Computed values

formula & symmetry & method & remark & result \\
\hline
ordered Ba$_{0.5}$Sr$_{0.5}$Sc$_2$InGa & No. 38 & PET-OMat-S (machine-learned potential) & without LO-TO splitting & top zone-centre optical mode 204 cm-1 \\
YAgTe2 & P212121 & DFT-LDA & - & average volume per atom 28 Å³ per atom \\
TiNiAg intermetallic & No. 107 & r2SCAN meta-GGA & - & lattice constant a 3.170 Å; lattice parameter c 8.652 Å; density ρ 8.191 g/cc; average nearest-neighbor distance 2.569 Å \\
CdPb$_4$S$_2$Se$_3$ & No. 44 & AM05 & doubtful & harmonic mean of the directional hole effective masses 0.708 mₑ \\